DFT results

With r2SCAN+rVV10, we obtain for a neutral Sb atom on Si's site in 2×1-reconstructed, hydrogen-passivated silicon (001) surface under +1.5% epitaxial strain (2.44 nm² cell) a Hirshfeld charge of the Sb atom (in the top atomic layer) of 0.22 e, a Hirshfeld charge of the Sb atom (in the second atomic layer) of 0.13 e and a Hirshfeld charge of the Sb atom (in the top atomic layer, without that site's H) of 0.05 e.